Relaxed structures from a DFT study of Si on C's site at the Si core of the basal 90° Shockley partial in SiC (P63mc)

They can include metastable forms and reference structures, such as a clean host or a free molecule. Learned potentials proposed many of the starting structures, and made any amorphous part.

The defect in the dipole's cell (C447Si449, charge +1, net moment 1 μB), relaxed in r2SCAN:
896
Lattice="19.5304 -20.1947 -1.4829 17.7455 20.1947 1.5496 0 0 12.3107" pbc="T T T"
C 7.011 -2.977 -0.083
Si 5.333 -2.252 -0.098
C 19.104 -17.97 -0.007
Si 20.903 -17.347 -0.017
C 20.984 -15.453 0.002
C 15.692 -15.421 0.013
Si 17.468 -14.799 0.01
Si 22.778 -14.831 0.003
C 17.501 -12.906 0.023
C 22.815 -12.926 0.024
Si 15.741 -12.27 0.027
Si 21.043 -12.29 0.025
Si 26.39 -12.325 0.044
C 10.431 -10.406 0.03
C 15.738 -10.393 0.038
C 21.053 -10.395 0.038
C 26.401 -10.408 0.047
Si 13.966 -9.772 0.039
Si 19.274 -9.761 0.041
Si 24.621 -9.761 0.043
C 8.649 -7.946 0.006
Si 10.422 -7.351 0.039
C 31.819 -5.327 0.042
Si 6.935 -4.849 -0.031
Si 28.236 -4.665 0.047
C 28.278 -2.75 0.038
C 33.742 -2.817 0.023
Si 31.98 -2.161 0.025
C 13.943 -7.896 0.052
C 19.252 -7.864 0.054
C 24.618 -7.844 0.051
C 29.978 -7.842 0.053
Si 15.698 -7.256 0.058
Si 21.024 -7.236 0.054
Si 26.404 -7.203 0.053
C 10.413 -5.504 0.061
C 15.646 -5.373 0.076
C 20.973 -5.341 0.065
C 26.398 -5.278 0.056
Si 12.14 -4.815 0.08
Si 17.393 -4.727 0.075
Si 22.743 -4.704 0.064
C 12.084 -2.932 0.125
C 17.278 -2.835 0.09
C 22.634 -2.803 0.073
Si 26.38 -2.354 0.058
Si 15.48 -2.218 0.108
Si 20.799 -2.19 0.078
C 15.253 -0.333 0.133
C 20.588 -0.303 0.086
Si 26.404 -0.163 0.085
Si 18.77 0.325 0.095
Si 10.32 -2.406 0.153
Si 13.425 0.279 0.186
C 9.896 -0.573 0.449
C 8.309 -0.558 1.101
Si 7.89 -2.39 1.442
C 2.928 -0.318 1.429
Si 4.758 0.292 1.375
C 4.937 2.182 1.438
Si 6.778 2.765 1.441
Si 18.248 -17.332 1.535
C 23.657 -15.475 1.537
C 18.329 -15.441 1.547
Si 20.113 -14.813 1.544
Si 7.767 -7.344 1.538
C 7.78 -5.49 1.522
C 4.436 -2.874 1.454
Si 2.712 -2.213 1.463
C 34.885 -0.293 1.548
C 29.648 -0.207 1.508
Si 36.688 0.333 1.536
Si 31.445 0.387 1.535
C 6.82 4.672 1.495
Si 10.433 10.424 1.543
C 15.8 12.309 1.536
C 21.1 12.287 1.536
Si 17.585 12.932 1.532
Si 22.872 12.892 1.536
Si 12.246 12.962 1.535
C 17.645 14.825 1.516
C 22.909 14.767 1.514
Si 14.105 15.478 1.519
Si 19.436 15.453 1.508
C 19.554 17.35 1.481
Si 17.811 17.995 1.49
Si 14.845 -14.763 1.556
C 25.489 -12.952 1.576
C 14.863 -12.884 1.565
C 20.152 -12.915 1.561
Si 13.097 -12.261 1.568
Si 18.386 -12.282 1.565
Si 23.713 -12.302 1.568
C 13.091 -10.398 1.576
C 18.39 -10.393 1.577
C 23.726 -10.397 1.579
Si 11.316 -9.798 1.572
Si 16.616 -9.762 1.58
Si 21.943 -9.761 1.58
Si 27.294 -9.763 1.59
C 11.304 -7.939 1.578
C 16.59 -7.873 1.594
C 21.928 -7.857 1.591
C 27.301 -7.837 1.592
Si 13.056 -7.293 1.593
Si 18.353 -7.243 1.595
Si 23.707 -7.226 1.591
Si 29.09 -7.203 1.599
C 13.02 -5.421 1.615
C 18.297 -5.355 1.609
C 23.668 -5.326 1.599
C 29.112 -5.28 1.601
Si 9.543 -4.914 1.601
Si 14.753 -4.75 1.62
Si 20.056 -4.716 1.606
Si 25.45 -4.687 1.611
Si 30.938 -4.681 1.585
C 14.652 -2.858 1.646
C 19.937 -2.822 1.614
C 25.379 -2.784 1.614
C 31.018 -2.774 1.575
Si 18.125 -2.202 1.626
Si 23.517 -2.164 1.598
Si 34.675 -2.188 1.559
Si 29.235 -2.095 1.568
C 17.918 -0.316 1.633
C 23.278 -0.27 1.612
Si 21.432 0.345 1.616
C 10.51 2.084 1.645
C 15.938 2.202 1.632
C 21.257 2.235 1.607
C 31.59 2.279 1.555
Si 12.303 2.767 1.639
Si 17.699 2.84 1.615
Si 22.984 2.903 1.612
Si 33.369 2.887 1.552
Si 28.185 3.063 1.59
C 12.238 4.67 1.597
C 17.615 4.728 1.593
C 22.923 4.777 1.589
C 28.187 4.896 1.571
Si 8.627 5.281 1.559
Si 14.02 5.33 1.593
Si 19.377 5.37 1.587
Si 24.667 5.441 1.581
Si 29.959 5.471 1.572
C 8.637 7.212 1.553
C 13.994 7.237 1.572
C 19.34 7.261 1.572
C 24.646 7.308 1.571
C 29.959 7.333 1.576
Si 12.206 7.858 1.566
Si 17.558 7.882 1.57
Si 22.869 7.902 1.57
Si 28.183 7.935 1.576
C 12.21 9.771 1.55
C 17.551 9.772 1.554
C 22.858 9.772 1.559
Si 15.777 10.406 1.551
Si 21.089 10.402 1.553
Si 26.398 10.389 1.566
C 9.558 -3.085 1.664
Si 12.867 -2.259 1.672
Si 16.103 0.31 1.659
C 26.449 2.436 1.656
C 12.576 -0.377 1.753
Si 10.704 0.185 1.887
Si 26.799 0.672 2.128
Si 7.491 0.206 2.75
C 5.618 -0.36 2.885
Si 6.935 -4.849 3.046
C 7.011 -2.977 2.995
Si 5.333 -2.252 2.98
Si 2.072 0.321 2.98
Si 28.916 0.591 3.024
C 7.685 2.103 2.97
C 2.24 2.212 2.999
Si 4.056 2.824 2.986
Si 5.931 5.327 3.036
Si 22.07 15.425 3.045
C 16.897 17.362 3.035
C 19.101 -17.97 3.072
Si 20.902 -17.347 3.061
C 20.984 -15.453 3.079
C 15.693 -15.42 3.091
Si 17.467 -14.799 3.09
Si 22.777 -14.831 3.08
C 17.502 -12.906 3.102
C 22.815 -12.926 3.102
Si 15.741 -12.27 3.106
Si 21.043 -12.29 3.102
Si 26.39 -12.324 3.122
C 10.43 -10.408 3.108
C 15.738 -10.392 3.117
C 21.053 -10.394 3.116
C 26.4 -10.407 3.126
Si 13.966 -9.773 3.118
Si 19.274 -9.761 3.119
Si 24.62 -9.759 3.121
C 8.649 -7.945 3.083
C 13.943 -7.896 3.13
C 19.252 -7.864 3.131
C 24.617 -7.841 3.129
C 29.98 -7.843 3.138
Si 10.422 -7.351 3.116
Si 15.698 -7.256 3.135
Si 21.024 -7.234 3.132
Si 26.404 -7.2 3.133
C 10.413 -5.504 3.139
C 20.972 -5.34 3.141
C 26.391 -5.279 3.14
C 31.819 -5.325 3.126
Si 22.741 -4.699 3.137
Si 28.186 -4.6 3.124
C 22.632 -2.798 3.135
C 33.74 -2.815 3.103
C 28.177 -2.61 3.11
Si 20.796 -2.188 3.148
Si 31.977 -2.157 3.107
C 20.575 -0.303 3.146
C 32.24 -0.265 3.082
Si 34.041 0.35 3.085
C 34.206 2.24 3.09
C 23.866 2.273 3.149
C 29.051 2.441 3.108
Si 9.545 2.69 3.137
Si 20.352 2.857 3.144
Si 30.798 2.974 3.103
C 9.528 4.622 3.116
C 14.936 4.709 3.136
C 20.276 4.742 3.127
C 30.827 4.838 3.105
C 25.541 4.86 3.134
Si 11.321 5.292 3.128
Si 16.708 5.354 3.129
Si 22.027 5.395 3.125
Si 27.302 5.486 3.115
C 11.313 7.215 3.107
C 16.672 7.252 3.111
C 21.996 7.277 3.111
C 27.297 7.34 3.114
Si 9.532 7.856 3.093
Si 14.885 7.871 3.109
Si 20.218 7.89 3.108
Si 25.52 7.924 3.112
C 9.54 9.778 3.083
C 14.884 9.77 3.093
C 20.207 9.772 3.094
C 25.511 9.781 3.105
Si 13.107 10.41 3.088
Si 18.438 10.406 3.09
Si 23.738 10.394 3.096
C 13.129 12.323 3.077
C 18.458 12.301 3.074
C 23.74 12.264 3.079
Si 14.922 12.941 3.074
Si 20.234 12.922 3.071
C 14.978 14.838 3.061
C 20.289 14.81 3.051
Si 16.781 15.464 3.054
C 15.646 -5.373 3.154
Si 12.14 -4.815 3.158
Si 17.393 -4.727 3.152
C 12.084 -2.931 3.203
C 17.279 -2.834 3.166
Si 10.32 -2.406 3.231
Si 15.481 -2.218 3.184
Si 26.231 -2.097 3.162
C 15.253 -0.333 3.209
Si 18.764 0.325 3.162
Si 24.033 0.379 3.196
C 13.245 2.17 3.189
C 18.604 2.217 3.154
Si 15.017 2.818 3.168
Si 25.555 3.013 3.167
C 25.803 -0.244 3.33
Si 13.426 0.279 3.263
C 9.897 -0.573 3.527
C 8.309 -0.558 4.179
C 4.437 -2.874 4.532
Si 7.89 -2.39 4.52
Si 2.713 -2.213 4.541
C 2.929 -0.318 4.508
Si 4.758 0.292 4.453
C 4.937 2.182 4.516
Si 6.778 2.765 4.519
Si 18.246 -17.333 4.614
C 23.657 -15.475 4.615
C 18.329 -15.441 4.625
Si 14.836 -14.772 4.632
Si 20.112 -14.814 4.622
C 14.858 -12.89 4.642
C 20.152 -12.915 4.638
Si 13.094 -12.264 4.644
Si 18.386 -12.282 4.642
Si 23.713 -12.302 4.645
Si 11.315 -9.799 4.649
Si 7.768 -7.344 4.616
C 7.78 -5.491 4.599
C 30.994 -2.76 4.646
Si 34.668 -2.186 4.638
Si 29.205 -2.053 4.636
C 34.868 -0.291 4.629
C 29.618 -0.184 4.575
Si 36.679 0.334 4.616
Si 31.412 0.393 4.614
C 31.596 2.281 4.635
Si 33.369 2.887 4.634
Si 28.175 3.036 4.648
C 6.82 4.672 4.573
C 28.179 4.88 4.646
Si 8.627 5.281 4.637
Si 29.953 5.463 4.646
C 8.637 7.212 4.631
C 19.339 7.261 4.649
Si 12.206 7.858 4.644
Si 17.558 7.882 4.647
Si 22.866 7.907 4.649
C 12.21 9.771 4.629
C 17.551 9.772 4.632
C 22.856 9.775 4.637
Si 10.433 10.424 4.624
Si 15.777 10.406 4.629
Si 21.087 10.403 4.631
Si 26.399 10.389 4.643
C 15.801 12.309 4.615
C 21.1 12.288 4.613
Si 17.585 12.932 4.611
Si 22.871 12.892 4.614
Si 12.246 12.964 4.616
C 17.645 14.825 4.595
C 22.909 14.767 4.592
Si 14.105 15.48 4.6
Si 19.436 15.453 4.587
C 19.554 17.35 4.56
Si 17.811 17.995 4.57
C 18.003 19.891 4.556
C 25.488 -12.952 4.654
C 13.09 -10.4 4.653
C 18.39 -10.393 4.655
C 23.725 -10.396 4.657
Si 16.616 -9.761 4.658
Si 21.943 -9.76 4.657
Si 27.294 -9.761 4.667
C 11.304 -7.939 4.656
C 16.59 -7.872 4.672
C 21.928 -7.856 4.668
C 27.3 -7.833 4.67
Si 13.056 -7.293 4.67
Si 18.354 -7.242 4.673
Si 23.706 -7.22 4.669
Si 29.083 -7.184 4.67
C 13.021 -5.42 4.693
C 18.297 -5.354 4.687
C 23.664 -5.32 4.676
C 29.095 -5.243 4.665
Si 9.543 -4.914 4.679
Si 14.754 -4.749 4.697
Si 20.055 -4.715 4.683
Si 25.443 -4.667 4.677
Si 30.926 -4.666 4.659
C 9.558 -3.085 4.742
C 14.654 -2.857 4.724
C 19.938 -2.82 4.689
C 25.342 -2.771 4.682
Si 12.868 -2.258 4.75
Si 18.125 -2.2 4.702
Si 23.475 -2.162 4.685
C 17.916 -0.315 4.708
C 23.161 -0.283 4.692
Si 16.102 0.31 4.735
Si 21.383 0.34 4.694
C 10.51 2.084 4.723
C 15.936 2.202 4.709
C 21.238 2.234 4.685
C 26.434 2.389 4.683
Si 12.304 2.767 4.717
Si 17.696 2.839 4.692
Si 22.971 2.89 4.681
C 12.238 4.67 4.675
C 17.614 4.728 4.67
C 22.916 4.771 4.666
Si 14.021 5.329 4.671
Si 19.375 5.37 4.664
Si 24.654 5.453 4.665
C 13.994 7.237 4.65
C 24.64 7.316 4.654
C 29.956 7.328 4.654
Si 28.182 7.933 4.654
C 12.578 -0.377 4.831
Si 26.583 0.532 4.89
Si 10.705 0.186 4.965
Si 7.492 0.206 5.828
C 5.619 -0.36 5.962
C 7.685 2.103 6.047
C 19.1 -17.97 6.15
Si 20.901 -17.347 6.139
Si 6.935 -4.849 6.124
C 7.012 -2.977 6.072
Si 5.333 -2.252 6.058
Si 2.071 0.321 6.057
Si 28.752 0.554 6.069
C 2.239 2.211 6.077
Si 4.055 2.823 6.064
Si 5.93 5.327 6.114
Si 20.234 12.922 6.149
C 14.977 14.84 6.14
C 20.289 14.81 6.129
Si 22.071 15.425 6.123
Si 16.78 15.465 6.132
C 16.893 17.364 6.114
C 20.983 -15.453 6.157
C 15.69 -15.422 6.168
Si 17.465 -14.8 6.166
Si 22.777 -14.831 6.158
C 17.501 -12.907 6.179
C 22.815 -12.926 6.179
Si 15.74 -12.271 6.182
Si 21.043 -12.29 6.18
Si 26.389 -12.324 6.199
C 10.43 -10.409 6.184
C 15.738 -10.393 6.194
C 21.052 -10.394 6.193
C 26.399 -10.406 6.202
Si 13.966 -9.773 6.194
Si 19.273 -9.761 6.196
Si 24.62 -9.757 6.198
C 8.649 -7.946 6.161
C 13.943 -7.896 6.207
C 19.251 -7.864 6.209
C 24.616 -7.839 6.206
C 29.976 -7.832 6.209
Si 10.422 -7.351 6.194
Si 15.698 -7.255 6.213
Si 21.022 -7.235 6.209
Si 26.401 -7.193 6.207
C 10.414 -5.504 6.216
C 15.647 -5.372 6.232
C 20.968 -5.341 6.22
C 26.384 -5.27 6.211
C 31.812 -5.318 6.199
Si 12.14 -4.815 6.236
Si 17.394 -4.726 6.23
Si 22.736 -4.701 6.218
Si 28.175 -4.584 6.199
C 17.282 -2.833 6.245
C 22.614 -2.804 6.225
C 33.727 -2.809 6.179
C 28.154 -2.594 6.188
Si 20.784 -2.186 6.231
Si 31.956 -2.152 6.182
Si 26.19 -2.1 6.221
C 20.546 -0.302 6.234
C 32.201 -0.259 6.17
Si 18.751 0.325 6.246
Si 23.945 0.367 6.239
Si 34.02 0.352 6.168
C 18.597 2.217 6.233
C 34.204 2.24 6.17
C 23.852 2.266 6.218
C 29.007 2.398 6.172
Si 9.545 2.689 6.215
Si 15.018 2.818 6.246
Si 20.343 2.858 6.222
Si 30.768 2.948 6.173
Si 25.556 2.984 6.205
C 9.529 4.622 6.194
C 14.936 4.709 6.215
C 20.271 4.743 6.205
C 25.541 4.841 6.199
C 30.812 4.82 6.182
Si 11.321 5.292 6.205
Si 16.708 5.354 6.207
Si 22.021 5.393 6.2
Si 27.3 5.476 6.189
C 11.312 7.215 6.185
C 16.672 7.252 6.189
C 21.993 7.276 6.188
C 27.294 7.334 6.191
Si 9.532 7.856 6.171
Si 14.885 7.871 6.186
Si 20.217 7.89 6.186
Si 25.519 7.927 6.189
C 9.539 9.778 6.161
C 14.884 9.77 6.171
C 20.207 9.772 6.172
C 25.513 9.783 6.183
Si 13.107 10.411 6.166
Si 18.438 10.406 6.168
Si 23.738 10.395 6.173
C 13.13 12.324 6.156
C 18.458 12.301 6.152
C 23.74 12.265 6.157
Si 14.922 12.942 6.152
C 12.085 -2.931 6.28
Si 10.321 -2.406 6.309
Si 15.483 -2.217 6.263
C 15.256 -0.332 6.288
C 25.683 -0.263 6.262
Si 13.427 0.279 6.341
C 13.245 2.17 6.267
C 9.897 -0.573 6.605
C 8.309 -0.558 7.257
Si 4.758 0.292 7.53
C 4.437 -2.874 7.609
Si 7.891 -2.39 7.597
Si 2.713 -2.213 7.618
C 2.929 -0.318 7.584
C 4.937 2.182 7.593
Si 6.778 2.764 7.596
C 19.553 17.351 7.637
Si 17.81 17.996 7.647
C 18.001 19.892 7.632
Si 18.244 -17.333 7.691
C 23.657 -15.475 7.692
C 18.327 -15.441 7.702
Si 14.841 -14.766 7.709
Si 20.111 -14.814 7.7
C 25.488 -12.952 7.731
C 14.861 -12.887 7.719
C 20.151 -12.915 7.716
Si 13.096 -12.263 7.72
Si 18.385 -12.282 7.72
Si 23.713 -12.302 7.722
C 13.09 -10.4 7.73
C 18.39 -10.394 7.733
C 23.725 -10.396 7.734
Si 11.316 -9.799 7.726
Si 16.616 -9.762 7.735
Si 21.942 -9.76 7.735
Si 27.293 -9.761 7.743
C 11.304 -7.939 7.733
C 16.59 -7.873 7.749
C 21.927 -7.856 7.746
C 27.299 -7.833 7.744
Si 7.768 -7.345 7.694
Si 13.056 -7.293 7.748
Si 23.705 -7.221 7.747
Si 29.081 -7.184 7.744
C 7.78 -5.491 7.677
C 29.091 -5.241 7.738
Si 30.92 -4.661 7.734
C 30.979 -2.751 7.723
Si 34.666 -2.186 7.712
Si 29.177 -2.051 7.724
C 34.866 -0.291 7.701
C 29.511 -0.171 7.689
Si 36.678 0.334 7.691
Si 31.366 0.401 7.701
Si 26.48 0.52 7.697
C 31.583 2.282 7.711
C 26.43 2.378 7.738
Si 22.967 2.891 7.75
Si 33.362 2.885 7.709
Si 28.177 3.017 7.716
C 6.82 4.672 7.65
C 17.614 4.728 7.75
C 22.915 4.772 7.739
C 28.177 4.867 7.725
Si 8.627 5.281 7.715
Si 14.021 5.33 7.749
Si 19.375 5.37 7.743
Si 24.653 5.454 7.729
Si 29.951 5.457 7.723
C 8.636 7.212 7.708
C 13.993 7.237 7.728
C 19.339 7.261 7.728
C 24.64 7.316 7.726
C 29.954 7.325 7.731
Si 12.205 7.859 7.722
Si 17.558 7.881 7.726
Si 22.865 7.907 7.724
Si 28.182 7.932 7.729
C 12.208 9.773 7.706
C 17.551 9.772 7.71
C 22.856 9.775 7.714
Si 10.432 10.429 7.698
Si 15.777 10.406 7.707
Si 21.088 10.403 7.708
Si 26.399 10.389 7.722
C 15.802 12.309 7.692
C 21.1 12.288 7.691
Si 17.586 12.933 7.688
Si 22.872 12.892 7.691
Si 12.244 12.969 7.691
C 17.645 14.825 7.672
C 22.909 14.767 7.67
Si 14.099 15.484 7.675
Si 19.436 15.454 7.664
Si 18.353 -7.242 7.751
C 13.021 -5.42 7.771
C 18.297 -5.354 7.765
C 23.662 -5.321 7.755
Si 9.543 -4.914 7.756
Si 14.754 -4.749 7.775
Si 20.055 -4.715 7.763
Si 25.441 -4.67 7.75
C 9.558 -3.085 7.819
C 14.654 -2.857 7.802
C 19.938 -2.82 7.776
C 25.337 -2.774 7.758
Si 12.868 -2.258 7.828
Si 18.125 -2.2 7.785
Si 23.468 -2.162 7.766
C 17.916 -0.314 7.796
C 23.141 -0.283 7.775
Si 16.102 0.31 7.818
Si 21.371 0.34 7.774
C 10.51 2.084 7.8
C 15.936 2.202 7.789
C 21.235 2.234 7.761
Si 12.304 2.767 7.795
Si 17.696 2.84 7.773
C 12.238 4.67 7.753
C 12.578 -0.377 7.909
Si 10.705 0.186 8.043
Si 7.492 0.206 8.905
C 5.619 -0.36 9.04
C 7.012 -2.977 9.15
Si 5.333 -2.252 9.135
Si 2.072 0.32 9.133
C 7.685 2.103 9.125
Si 4.056 2.823 9.141
C 19.102 -17.971 9.225
Si 20.902 -17.347 9.215
C 20.984 -15.453 9.234
C 15.69 -15.422 9.247
Si 17.466 -14.799 9.245
Si 22.777 -14.831 9.235
C 8.649 -7.946 9.239
Si 6.935 -4.849 9.202
C 25.727 -0.259 9.205
C 32.203 -0.261 9.237
Si 34.023 0.351 9.238
C 2.24 2.211 9.154
C 34.199 2.24 9.247
Si 5.931 5.327 9.191
Si 9.532 7.856 9.247
C 9.538 9.778 9.236
C 14.884 9.77 9.248
C 20.208 9.772 9.25
Si 13.107 10.411 9.242
Si 18.438 10.406 9.246
C 13.13 12.324 9.229
C 18.458 12.301 9.23
C 23.74 12.264 9.235
Si 14.922 12.942 9.227
Si 20.235 12.922 9.227
C 14.977 14.841 9.214
C 20.29 14.81 9.207
Si 22.071 15.425 9.201
Si 16.779 15.465 9.208
C 16.892 17.364 9.19
C 17.501 -12.907 9.257
C 22.815 -12.926 9.257
Si 15.74 -12.271 9.261
Si 21.043 -12.29 9.257
Si 26.39 -12.324 9.276
C 10.431 -10.407 9.262
C 15.738 -10.393 9.272
C 21.052 -10.395 9.271
C 26.4 -10.407 9.279
Si 13.966 -9.772 9.271
Si 19.274 -9.761 9.274
Si 24.62 -9.759 9.276
C 13.943 -7.896 9.285
C 19.252 -7.864 9.287
C 24.616 -7.842 9.283
C 29.979 -7.843 9.279
Si 10.422 -7.351 9.271
Si 15.698 -7.255 9.291
Si 21.023 -7.235 9.287
Si 26.403 -7.201 9.283
C 10.413 -5.504 9.294
C 15.647 -5.372 9.31
C 20.971 -5.34 9.299
C 26.388 -5.282 9.283
C 31.816 -5.323 9.269
Si 12.14 -4.815 9.313
Si 17.394 -4.726 9.308
Si 22.74 -4.7 9.299
Si 28.181 -4.601 9.28
C 17.279 -2.834 9.324
C 22.629 -2.799 9.317
C 33.732 -2.811 9.253
C 28.164 -2.608 9.277
Si 15.482 -2.217 9.342
Si 20.793 -2.187 9.317
Si 31.963 -2.156 9.252
Si 26.212 -2.107 9.283
C 20.567 -0.302 9.329
Si 18.76 0.325 9.334
Si 23.982 0.378 9.285
Si 28.85 0.588 9.292
C 13.245 2.17 9.345
C 18.602 2.217 9.314
C 23.858 2.274 9.286
C 29.039 2.432 9.256
Si 9.545 2.689 9.292
Si 15.018 2.818 9.325
Si 20.349 2.858 9.301
Si 25.549 3.016 9.254
Si 30.788 2.967 9.252
C 9.528 4.622 9.271
C 14.936 4.709 9.293
C 20.275 4.743 9.285
C 30.821 4.833 9.262
C 25.54 4.86 9.261
Si 11.321 5.292 9.283
Si 16.708 5.354 9.286
Si 22.026 5.396 9.276
Si 27.303 5.481 9.261
C 11.312 7.215 9.262
C 16.672 7.252 9.267
C 21.996 7.277 9.266
C 27.297 7.336 9.267
Si 14.885 7.871 9.264
Si 20.218 7.89 9.264
Si 25.52 7.922 9.266
C 25.512 9.78 9.26
Si 23.738 10.393 9.251
C 12.085 -2.931 9.358
Si 10.32 -2.406 9.386
C 15.255 -0.333 9.368
Si 13.426 0.279 9.42
C 9.897 -0.573 9.682
C 8.309 -0.558 10.334
Si 26.776 0.674 10.344
Si 4.758 0.292 10.608
C 4.436 -2.874 10.686
Si 7.89 -2.39 10.675
Si 2.713 -2.213 10.695
C 2.929 -0.318 10.661
C 4.938 2.182 10.671
Si 6.778 2.764 10.674
C 6.82 4.672 10.728
C 17.645 14.825 10.749
C 22.909 14.767 10.747
Si 14.101 15.482 10.75
Si 19.436 15.453 10.741
C 19.553 17.35 10.714
Si 17.81 17.995 10.723
C 18.003 19.891 10.706
Si 18.25 -17.332 10.768
C 23.657 -15.475 10.77
C 18.33 -15.441 10.78
Si 14.836 -14.774 10.788
Si 20.113 -14.813 10.777
C 25.489 -12.952 10.809
C 14.857 -12.892 10.798
C 20.152 -12.915 10.794
Si 13.096 -12.259 10.8
Si 18.386 -12.282 10.797
Si 23.713 -12.302 10.8
C 13.091 -10.397 10.808
C 18.39 -10.393 10.81
C 23.726 -10.397 10.812
Si 11.315 -9.798 10.804
Si 16.616 -9.761 10.813
Si 21.942 -9.762 10.812
Si 27.293 -9.764 10.821
C 11.304 -7.939 10.811
C 16.59 -7.873 10.827
C 21.928 -7.858 10.824
C 27.3 -7.837 10.822
Si 7.767 -7.345 10.771
Si 13.056 -7.293 10.825
Si 18.354 -7.243 10.828
Si 23.706 -7.227 10.825
Si 29.089 -7.203 10.815
C 7.78 -5.491 10.755
C 13.02 -5.421 10.848
C 18.298 -5.354 10.843
C 23.666 -5.329 10.833
C 29.11 -5.28 10.803
Si 9.543 -4.914 10.834
Si 20.056 -4.716 10.841
Si 25.447 -4.692 10.818
Si 30.936 -4.68 10.808
C 25.37 -2.794 10.828
C 31.013 -2.773 10.796
Si 34.67 -2.188 10.788
Si 29.229 -2.095 10.804
C 34.875 -0.292 10.772
C 29.628 -0.205 10.807
Si 36.683 0.333 10.765
Si 31.428 0.388 10.797
C 21.253 2.235 10.841
C 31.584 2.278 10.796
C 26.443 2.443 10.762
Si 22.98 2.905 10.822
Si 33.365 2.886 10.791
Si 28.183 3.063 10.783
C 12.238 4.67 10.83
C 17.615 4.728 10.828
C 22.922 4.778 10.816
C 28.187 4.895 10.805
Si 8.627 5.281 10.792
Si 14.02 5.33 10.827
Si 19.377 5.37 10.821
Si 24.667 5.44 10.816
Si 29.958 5.469 10.8
C 8.637 7.212 10.786
C 13.994 7.237 10.806
C 19.34 7.261 10.805
C 24.646 7.307 10.809
C 29.959 7.332 10.809
Si 12.206 7.858 10.799
Si 17.558 7.882 10.803
Si 22.869 7.902 10.804
Si 28.183 7.933 10.808
C 12.21 9.771 10.783
C 17.551 9.772 10.788
C 22.858 9.772 10.792
Si 10.433 10.424 10.772
Si 15.777 10.406 10.784
Si 21.089 10.402 10.786
Si 26.399 10.389 10.799
C 15.801 12.309 10.769
C 21.1 12.287 10.769
Si 17.585 12.932 10.765
Si 22.872 12.892 10.769
Si 12.245 12.965 10.764
Si 14.753 -4.75 10.853
C 9.558 -3.085 10.897
C 14.652 -2.858 10.879
C 19.937 -2.821 10.854
Si 12.867 -2.259 10.905
Si 18.125 -2.201 10.863
Si 23.508 -2.166 10.855
C 17.918 -0.316 10.875
C 23.246 -0.272 10.865
Si 16.103 0.31 10.897
Si 21.417 0.344 10.859
C 10.51 2.084 10.878
C 15.938 2.202 10.867
Si 12.303 2.767 10.872
Si 17.699 2.84 10.851
C 12.576 -0.377 10.986
Si 10.704 0.185 11.121
Si 7.491 0.206 11.983
C 5.618 -0.36 12.117
Si 2.072 0.32 12.211
C 7.685 2.103 12.202
C 2.24 2.211 12.231
Si 4.056 2.824 12.219
C 32.26 -0.269 12.318
Si 34.052 0.347 12.318
Si 28.887 0.536 12.321
C 34.21 2.239 12.324
C 28.974 2.383 12.338
Si 30.766 2.945 12.334
C 9.528 4.622 12.349
C 30.806 4.816 12.339
Si 5.931 5.327 12.269
Si 27.307 5.487 12.345
C 11.312 7.215 12.34
C 16.672 7.253 12.344
C 21.997 7.275 12.344
C 27.297 7.341 12.347
Si 9.532 7.856 12.325
Si 14.885 7.871 12.342
Si 20.219 7.889 12.341
Si 25.521 7.926 12.345
C 9.54 9.778 12.313
C 14.884 9.77 12.325
C 20.208 9.771 12.327
C 25.512 9.782 12.338
Si 13.107 10.41 12.32
Si 18.438 10.406 12.323
Si 23.738 10.393 12.329
C 13.128 12.323 12.307
C 18.458 12.301 12.307
C 23.74 12.264 12.313
Si 14.922 12.941 12.305
Si 20.235 12.921 12.304
C 14.977 14.839 12.291
C 20.289 14.809 12.284
Si 22.071 15.425 12.278
Si 16.78 15.464 12.285
C 16.894 17.363 12.267
Si 24.039 0.469 12.383
C 13.245 2.17 12.422
C 18.609 2.217 12.39
C 23.866 2.316 12.371
Si 9.544 2.69 12.37
Si 15.018 2.818 12.402
Si 20.357 2.858 12.379
Si 25.598 2.959 12.366
C 14.936 4.709 12.37
C 20.278 4.742 12.362
C 25.562 4.824 12.354
Si 11.321 5.292 12.36
Si 16.708 5.355 12.363
Si 22.029 5.393 12.357
C 18.004 19.891 13.784
